DFT results

formula, space group, system, theory, calculated energy band gap [eV]
HfZrS₄, P2₁/m, "nanosheet, 1 ML", HSE06@PBE, 2.12